{"compound": "ZrTiS4", "space_group": "C2/m", "method": "r²SCAN+D3(BJ)", "bulk modulus [GPa]": 41}